interstitial F in amorphous In-Ga-Zn-O with an In:Ga:Zn atomic ratio of 1:4:1, site where it relaxes to a fluoride ion in the -1 charge state, F coordinated to Ga (1.88 Å) and In (2.18 Å), Fermi level at the CBM, relative to ½F2 | HISS (remark: a learned potential made the glass; not checked against measurements; one site in one model) | formation energy (charge -1) -4.46 eV
SiH3SiHSiH3 on Si-terminated tetragonal MoSi2(112) with 1.8 C6H6 nm⁻² preadsorbed, surface cell area 1.65 nm² | r²SCAN+rVV10//rev-vdW-DF2 (remark: the same calculation in rev-vdW-DF2 missed its lab check on clean surfaces) | formation energy (against SiH4(g) and H2(g)) -0.89 eV
interstitial O in non-crystalline In-Ga oxide of metal ratio In:Ga = 1:1, relative to (1/2)O2 with E_F at the CB minimum, site whose relaxed q = 0 state is a peroxy group, bonds in Å: first O to Ga 1.91 and In 2.38, second O to In 2.12 and 2.13 | HSE06 (relaxed in HSE06) (remark: a learned potential made the glass; not checked against measurements, and a related check on crystals missed; one site in one model) | formation energy (charge 0) 1.01 eV | formation energy (charge -1) 0.66 eV | formation energy (charge -2) -0.45 eV
SiH2I adsorbed on Si-terminated CoSi2(111) precovered with 2.7 Me-amd per nm², 1.49 nm² cell, Me-amd: N,N'-dimethylacetamidinate | rev-vdW-DF2 (remark: this method missed its lab check on clean surfaces; an adsorbed state may be short-lived; the layer has a lower arrangement that the search missed) | formation energy (against SiH4(g), HI(g) and H2(g)) -1.98 eV